Computed values

According to scalar-relativistic r2SCAN, an isolated system of one neutral arsenic atom and one neutral hafnium atom (zero of energy at infinitely separated atoms, lowest electronic state obtained) (remark: not checked against measurements) has an interaction potential at an internuclear distance of 0.8 Å of 477.3 eV and an interaction potential at an internuclear distance of 0.9 Å of 292.0 eV.
At the scalar-relativistic LDA level, an isolated system of one neutral titanium atom and one neutral ruthenium atom (zero of energy at infinitely separated atoms, lowest electronic state obtained) (remark: not checked against measurements) shows an interaction potential at an internuclear distance of 0.6 Å of 922.9 eV, an interaction potential at an internuclear distance of 0.7 Å of 518.1 eV, an interaction potential at an internuclear distance of 0.8 Å of 287.8 eV, an interaction potential at an internuclear distance of 0.9 Å of 162.6 eV, an interaction potential at an internuclear distance of 1 Å of 92.28 eV and an interaction potential at an internuclear distance of 1.1 Å of 50.93 eV.
At the scalar-relativistic CCSD(T) level, an isolated pair of neutral Zn and Se atoms (lowest electronic state found, relative to the separate atoms) (remark: not checked against measurements) shows an interaction potential at an internuclear distance of 1.4 Å of 15.30 eV, an interaction potential at an internuclear distance of 1.5 Å of 9.052 eV, an interaction potential at an internuclear distance of 1.6 Å of 4.982 eV, an interaction potential at an internuclear distance of 1.8 Å of 0.731 eV, an interaction potential at an internuclear distance of 2 Å of -0.760 eV and an interaction potential at an internuclear distance of 2.2 Å of -1.015 eV.
At the scalar-relativistic MP2 level, an isolated pair of neutral Cr and Ga atoms (lowest electronic state found, relative to the separate atoms) (remark: not checked against measurements) shows an interaction potential at an internuclear distance of 0.6 Å of 651.2 eV, an interaction potential at an internuclear distance of 0.7 Å of 381.1 eV, an interaction potential at an internuclear distance of 0.8 Å of 236.5 eV, an interaction potential at an internuclear distance of 0.9 Å of 149.8 eV, an interaction potential at an internuclear distance of 1 Å of 93.84 eV and an interaction potential at an internuclear distance of 1.1 Å of 59.25 eV.
According to scalar-relativistic ωB97M-V, an isolated system of one neutral phosphorus atom and one neutral tungsten atom (zero of energy at infinitely separated atoms, lowest electronic state obtained) (remark: not checked against measurements; lacks spin-orbit coupling, which matters here) has an interaction potential at an internuclear distance of 1.5 Å of 9.674 eV, an interaction potential at an internuclear distance of 1.6 Å of 4.002 eV, an interaction potential at an internuclear distance of 1.8 Å of -1.803 eV and an interaction potential at an internuclear distance of 2 Å of -3.640 eV.
At the scalar-relativistic Hartree-Fock level, an isolated pair of neutral S and Rh atoms (lowest electronic state found, relative to the separate atoms) (remark: not checked against measurements) shows an interaction potential at an internuclear distance of 0.25 Å of 7783.7 eV, an interaction potential at an internuclear distance of 0.3 Å of 5151.7 eV, an interaction potential at an internuclear distance of 0.35 Å of 3589.4 eV, an interaction potential at an internuclear distance of 0.4 Å of 2512.9 eV, an interaction potential at an internuclear distance of 0.45 Å of 1795.0 eV and an interaction potential at an internuclear distance of 0.5 Å of 1317.6 eV.
At the scalar-relativistic ωB97M-V level, an isolated system of one neutral argon atom and one neutral hafnium atom (zero of energy at infinitely separated atoms, lowest electronic state obtained) (remark: not checked against measurements) shows an interaction potential at an internuclear distance of 0.7 Å of 565.6 eV, an interaction potential at an internuclear distance of 0.8 Å of 348.2 eV and an interaction potential at an internuclear distance of 0.9 Å of 218.6 eV.
According to scalar-relativistic PBE0, an isolated system of one neutral chromium atom and one neutral tin atom (zero of energy at infinitely separated atoms, lowest electronic state obtained) (remark: not checked against measurements) has an interaction potential at an internuclear distance of 1.3 Å of 46.93 eV, an interaction potential at an internuclear distance of 1.4 Å of 30.65 eV, an interaction potential at an internuclear distance of 1.5 Å of 19.89 eV, an interaction potential at an internuclear distance of 1.6 Å of 12.80 eV, an interaction potential at an internuclear distance of 1.8 Å of 4.928 eV and an interaction potential at an internuclear distance of 2 Å of 1.407 eV.
According to scalar-relativistic CCSD(T), an isolated pair of neutral O and Rh atoms (lowest electronic state found, relative to the separate atoms) (remark: not checked against measurements) has an interaction potential at an internuclear distance of 0.3 Å of 2784.8 eV, an interaction potential at an internuclear distance of 0.35 Å of 1893.5 eV, an interaction potential at an internuclear distance of 0.4 Å of 1340.5 eV, an interaction potential at an internuclear distance of 0.45 Å of 978.3 eV, an interaction potential at an internuclear distance of 0.5 Å of 723.3 eV and an interaction potential at an internuclear distance of 0.6 Å of 390.1 eV.
According to scalar-relativistic Hartree-Fock, an isolated system of one neutral copper atom and one neutral technetium atom (zero of energy at infinitely separated atoms, lowest electronic state obtained) (remark: not checked against measurements) has an interaction potential at an internuclear distance of 1.3 Å of 34.56 eV, an interaction potential at an internuclear distance of 1.4 Å of 23.77 eV, an interaction potential at an internuclear distance of 1.5 Å of 15.94 eV, an interaction potential at an internuclear distance of 1.6 Å of 10.77 eV, an interaction potential at an internuclear distance of 1.8 Å of 5.002 eV and an interaction potential at an internuclear distance of 2 Å of 2.230 eV.
At the scalar-relativistic LDA level, an isolated system of one neutral potassium atom and one neutral bismuth atom (zero of energy at infinitely separated atoms, lowest electronic state obtained) (remark: not checked against measurements) shows an interaction potential at an internuclear distance of 0.3 Å of 9040.6 eV, an interaction potential at an internuclear distance of 0.35 Å of 6095.6 eV, an interaction potential at an internuclear distance of 0.4 Å of 4220.1 eV, an interaction potential at an internuclear distance of 0.45 Å of 2999.5 eV, an interaction potential at an internuclear distance of 0.5 Å of 2195.3 eV and an interaction potential at an internuclear distance of 0.6 Å of 1256.7 eV.
At the scalar-relativistic CCSD(T) level, an isolated system of one neutral cesium atom and one neutral tantalum atom (zero of energy at infinitely separated atoms, lowest electronic state obtained) (remark: not checked against measurements) shows an interaction potential at an internuclear distance of 0.4 Å of 8536.6 eV, an interaction potential at an internuclear distance of 0.8 Å of 795.8 eV, an interaction potential at an internuclear distance of 0.9 Å of 497.1 eV, an interaction potential at an internuclear distance of 1 Å of 321.1 eV and an interaction potential at an internuclear distance of 1.1 Å of 211.3 eV.
According to scalar-relativistic Hartree-Fock, an isolated system of one neutral cadmium atom and one neutral platinum atom (zero of energy at infinitely separated atoms, lowest electronic state obtained) (remark: not checked against measurements) has an interaction potential at an internuclear distance of 0.9 Å of 467.2 eV and an interaction potential at an internuclear distance of 1 Å of 296.9 eV.
According to scalar-relativistic PBE0, an isolated system of one neutral tungsten atom and one neutral iridium atom (zero of energy at infinitely separated atoms, lowest electronic state obtained) (remark: not checked against measurements) has an interaction potential at an internuclear distance of 1 Å of 285.0 eV.
At the scalar-relativistic ωB97M-V level, an isolated system of one neutral copper atom and one neutral zirconium atom (zero of energy at infinitely separated atoms, lowest electronic state obtained) (remark: not checked against measurements) shows an interaction potential at an internuclear distance of 0.25 Å of 11716.5 eV, an interaction potential at an internuclear distance of 0.3 Å of 7531.0 eV, an interaction potential at an internuclear distance of 0.35 Å of 5042.1 eV, an interaction potential at an internuclear distance of 0.4 Å of 3515.9 eV, an interaction potential at an internuclear distance of 0.45 Å of 2503.1 eV and an interaction potential at an internuclear distance of 0.5 Å of 1828.6 eV.
At the scalar-relativistic PBE0 level, an isolated system of one neutral zirconium atom and one neutral ruthenium atom (zero of energy at infinitely separated atoms, lowest electronic state obtained) (remark: not checked against measurements) shows an interaction potential at an internuclear distance of 1.3 Å of 33.03 eV, an interaction potential at an internuclear distance of 1.4 Å of 16.51 eV, an interaction potential at an internuclear distance of 1.5 Å of 6.477 eV, an interaction potential at an internuclear distance of 1.6 Å of 0.575 eV, an interaction potential at an internuclear distance of 1.8 Å of -4.391 eV and an interaction potential at an internuclear distance of 2 Å of -5.095 eV.
At the scalar-relativistic CCSD(T) level, an isolated pair of neutral Na and V atoms (lowest electronic state found, relative to the separate atoms) (remark: not checked against measurements) shows an interaction potential at an internuclear distance of 0.45 Å of 764.7 eV, an interaction potential at an internuclear distance of 0.5 Å of 552.7 eV, an interaction potential at an internuclear distance of 0.6 Å of 309.8 eV, an interaction potential at an internuclear distance of 0.7 Å of 190.4 eV, an interaction potential at an internuclear distance of 0.8 Å of 126.1 eV and an interaction potential at an internuclear distance of 0.9 Å of 86.32 eV.
At the scalar-relativistic r2SCAN level, an isolated pair of neutral Sc and Y atoms (lowest electronic state found, relative to the separate atoms) (remark: not checked against measurements) shows an interaction potential at an internuclear distance of 0.25 Å of 8716.7 eV, an interaction potential at an internuclear distance of 0.3 Å of 5745.5 eV, an interaction potential at an internuclear distance of 0.35 Å of 3992.0 eV, an interaction potential at an internuclear distance of 0.4 Å of 2746.0 eV, an interaction potential at an internuclear distance of 0.45 Å of 1950.4 eV and an interaction potential at an internuclear distance of 0.5 Å of 1433.0 eV.
According to scalar-relativistic Hartree-Fock, an isolated pair of neutral Co and I atoms (lowest electronic state found, relative to the separate atoms) (remark: not checked against measurements) has an interaction potential at an internuclear distance of 1.3 Å of 46.85 eV, an interaction potential at an internuclear distance of 1.4 Å of 30.93 eV, an interaction potential at an internuclear distance of 1.5 Å of 20.49 eV, an interaction potential at an internuclear distance of 1.6 Å of 13.51 eV, an interaction potential at an internuclear distance of 1.8 Å of 5.537 eV and an interaction potential at an internuclear distance of 2 Å of 1.202 eV.
According to scalar-relativistic CCSD(T), an isolated pair of neutral Ar and Cu atoms (lowest electronic state found, relative to the separate atoms) (remark: not checked against measurements) has an interaction potential at an internuclear distance of 1.8 Å of 2.044 eV, an interaction potential at an internuclear distance of 2 Å of 0.938 eV, an interaction potential at an internuclear distance of 2.2 Å of 0.496 eV, an interaction potential at an internuclear distance of 2.4 Å of 0.295 eV, an interaction potential at an internuclear distance of 2.6 Å of 0.184 eV and an interaction potential at an internuclear distance of 2.8 Å of 0.115 eV.
According to scalar-relativistic CCSD(T), an isolated pair of neutral I and Os atoms (lowest electronic state found, relative to the separate atoms) (remark: not checked against measurements) has an interaction potential at an internuclear distance of 0.5 Å of 4306.0 eV, an interaction potential at an internuclear distance of 0.6 Å of 2393.0 eV, an interaction potential at an internuclear distance of 0.7 Å of 1382.5 eV, an interaction potential at an internuclear distance of 0.8 Å of 822.6 eV, an interaction potential at an internuclear distance of 0.9 Å of 510.5 eV and an interaction potential at an internuclear distance of 1 Å of 325.9 eV.
According to scalar-relativistic CCSD(T), an isolated system of one neutral argon atom and one neutral bromine atom (zero of energy at infinitely separated atoms, lowest electronic state obtained) (remark: not checked against measurements) has an interaction potential at an internuclear distance of 0.9 Å of 186.4 eV, an interaction potential at an internuclear distance of 1 Å of 125.5 eV, an interaction potential at an internuclear distance of 1.1 Å of 83.59 eV, an interaction potential at an internuclear distance of 1.2 Å of 55.91 eV, an interaction potential at an internuclear distance of 1.3 Å of 37.99 eV and an interaction potential at an internuclear distance of 1.4 Å of 26.49 eV.
At the scalar-relativistic ωB97M-V level, an isolated system of two neutral fluorine atoms (zero of energy at infinitely separated atoms, lowest electronic state obtained) (remark: not checked against measurements) shows an interaction potential at an internuclear distance of 0.07 Å of 10527.9 eV, an interaction potential at an internuclear distance of 0.1 Å of 6253.5 eV, an interaction potential at an internuclear distance of 0.125 Å of 4379.7 eV, an interaction potential at an internuclear distance of 0.15 Å of 3217.3 eV, an interaction potential at an internuclear distance of 0.2 Å of 1934.1 eV and an interaction potential at an internuclear distance of 0.25 Å of 1267.1 eV.
At the scalar-relativistic CCSD(T) level, an isolated system of one neutral iron atom and one neutral zirconium atom (zero of energy at infinitely separated atoms, lowest electronic state obtained) (remark: not checked against measurements) shows an interaction potential at an internuclear distance of 0.8 Å of 289.9 eV, an interaction potential at an internuclear distance of 0.9 Å of 163.6 eV, an interaction potential at an internuclear distance of 1 Å of 94.16 eV and an interaction potential at an internuclear distance of 1.1 Å of 54.03 eV.
At the scalar-relativistic LDA level, an isolated system of one neutral hydrogen atom and one neutral helium atom (zero of energy at infinitely separated atoms, lowest electronic state obtained) (remark: not checked against measurements) shows an interaction potential at an internuclear distance of 0.6 Å of 5.813 eV, an interaction potential at an internuclear distance of 0.7 Å of 4.099 eV, an interaction potential at an internuclear distance of 0.8 Å of 2.979 eV, an interaction potential at an internuclear distance of 0.9 Å of 2.192 eV, an interaction potential at an internuclear distance of 1 Å of 1.616 eV and an interaction potential at an internuclear distance of 1.1 Å of 1.188 eV.
According to scalar-relativistic r2SCAN, an isolated system of one neutral lithium atom and one neutral gold atom (zero of energy at infinitely separated atoms, lowest electronic state obtained) (remark: not checked against measurements) has an interaction potential at an internuclear distance of 1.5 Å of 1.387 eV, an interaction potential at an internuclear distance of 1.6 Å of -0.200 eV and an interaction potential at an internuclear distance of 1.8 Å of -2.026 eV.
At the scalar-relativistic r2SCAN level, an isolated system of one neutral titanium atom and one neutral iridium atom (zero of energy at infinitely separated atoms, lowest electronic state obtained) (remark: not checked against measurements) shows an interaction potential at an internuclear distance of 0.3 Å of 9491.5 eV, an interaction potential at an internuclear distance of 0.35 Å of 6347.1 eV, an interaction potential at an internuclear distance of 0.4 Å of 4340.7 eV, an interaction potential at an internuclear distance of 0.45 Å of 3041.8 eV, an interaction potential at an internuclear distance of 0.5 Å of 2189.5 eV and an interaction potential at an internuclear distance of 0.6 Å of 1204.9 eV.
According to scalar-relativistic PBE0, an isolated system of one neutral nickel atom and one neutral palladium atom (zero of energy at infinitely separated atoms, lowest electronic state obtained) (remark: not checked against measurements) has an interaction potential at an internuclear distance of 0.7 Å of 571.1 eV, an interaction potential at an internuclear distance of 0.8 Å of 332.1 eV, an interaction potential at an internuclear distance of 0.9 Å of 201.9 eV, an interaction potential at an internuclear distance of 1 Å of 125.3 eV, an interaction potential at an internuclear distance of 1.1 Å of 78.00 eV and an interaction potential at an internuclear distance of 1.2 Å of 48.36 eV.
According to scalar-relativistic PBE0, an isolated system of one neutral phosphorus atom and one neutral indium atom (zero of energy at infinitely separated atoms, lowest electronic state obtained) (remark: not checked against measurements) has an interaction potential at an internuclear distance of 2 Å of -0.276 eV and an interaction potential at an internuclear distance of 2.2 Å of -1.463 eV.
At the scalar-relativistic r2SCAN level, an isolated system of one neutral barium atom and one neutral bismuth atom (zero of energy at infinitely separated atoms, lowest electronic state obtained) (remark: not checked against measurements; lacks spin-orbit coupling, which matters here) shows an interaction potential at an internuclear distance of 1.2 Å of 180.2 eV, an interaction potential at an internuclear distance of 1.3 Å of 124.6 eV, an interaction potential at an internuclear distance of 1.4 Å of 87.31 eV, an interaction potential at an internuclear distance of 1.5 Å of 61.59 eV, an interaction potential at an internuclear distance of 1.6 Å of 43.43 eV and an interaction potential at an internuclear distance of 1.8 Å of 21.13 eV.
At the scalar-relativistic r2SCAN level, an isolated system of one neutral molybdenum atom and one neutral barium atom (zero of energy at infinitely separated atoms, lowest electronic state obtained) (remark: not checked against measurements) shows an interaction potential at an internuclear distance of 0.8 Å of 648.6 eV, an interaction potential at an internuclear distance of 0.9 Å of 412.8 eV, an interaction potential at an internuclear distance of 1 Å of 269.3 eV, an interaction potential at an internuclear distance of 1.1 Å of 175.7 eV, an interaction potential at an internuclear distance of 1.2 Å of 116.2 eV and an interaction potential at an internuclear distance of 1.3 Å of 76.34 eV.
According to scalar-relativistic r2SCAN, an isolated pair of neutral Pt and Hg atoms (lowest electronic state found, relative to the separate atoms) (remark: not checked against measurements; lacks spin-orbit coupling, which matters here) has an interaction potential at an internuclear distance of 1.2 Å of 150.0 eV, an interaction potential at an internuclear distance of 1.3 Å of 97.43 eV, an interaction potential at an internuclear distance of 1.4 Å of 62.79 eV, an interaction potential at an internuclear distance of 1.5 Å of 40.18 eV, an interaction potential at an internuclear distance of 1.6 Å of 25.36 eV and an interaction potential at an internuclear distance of 1.8 Å of 9.262 eV.